DFT results

| Crystal | Symmetry | Method | E$_f$ [eV atom⁻¹] |
|---|---|---|---|
| Ir$_4$Ga$_8$B | I4$_1$/acd, #142 | r²SCAN | -0.50 |